Simulation summary

Crystal; Space group; Theory; Volume [Å3/atom]
CoNiPd2Sn4; P2/m; r2SCAN; 18.6